interstitial O in non-crystalline Ga-Zn oxide of metal ratio Ga:Zn = 5:1, where, in charge state 0, a peroxide bond joins an O lying 2.00 Å from Ga and 2.32 Å from Zn to an O lying 1.89 and 1.93 Å from two Ga atoms / HSE06 (relaxed in HSE06) (remark: a learned potential made the glass; not checked against measurements, and a related check on crystals missed; one site in one model) / charge-state transition level (0/−) under the CBM 1.61 eV / charge-state transition level (−/2−) under the CBM 2.07 eV / charge-state transition level (0/−) referenced to the VBM 1.76 eV / charge-state transition level (−/2−) referenced to the VBM 1.30 eV
thermal ALD of TiSi2 on Si/Ti-terminated C54-TiSi2(131) (axes a < b < c) from Ti(N(CH3)2)3Cp, then SiHCl3, then H2, doses: 10 Pa for 2 s then 100 Pa for 10 s then 100 Pa for 10 s, with 5 s purges / a mean-field microkinetic model on rev-vdW-DF2 (worse than guessing on published processes) (remark: this model missed its lab check; the precursor already loosens a ligand as it lands; the model has no sink for the precursor's carbon, so any that stays limits growth; some by-products' volatility is assumed; saturation is unsure, as dense layers rebuild the surface; no growth of TiSi2, with solid Si3N4 favoured; that may be false, as this functional puts deposition too far uphill) / net Si deposition per ALD cycle at 200 °C 0.00 atoms/nm² / net Ti deposition per ALD cycle at 200 °C 0.00 atoms/nm²
θ-Al2O3 [C2/m], Ga on Al's site next to N on O's site, charge 0, spin 1/2, on the Al site with 4 O at a mean 1.77 Å and the O site with 3 Al at a mean 1.79 Å, about C1 symmetry, nucleus: Al with 3 O at 1.75 to 1.79 Å and 1 N at 1.82 Å, 1.82 Å from the atom with the most spin / r2SCAN on HSE06 geometries (remark: the isotropic part lacks core polarization) / ²⁷Al isotropic hyperfine coupling constant -36.2 MHz / b(²⁷Al) = (A_∥ − A_iso)/2 -0.66 MHz
Ru2Al3 [I4/mmm], free-standing 0.36 nm thick (101) film, 6 atomic layers, both faces Al-terminated and cut 0.58 Å above the next Al layer / PBEsol on rescaled r2SCAN geometries (remark: this method missed its lab check on elements' work functions; partly reconstructed from the ideal cut) / workfunction ϕ 3.77 eV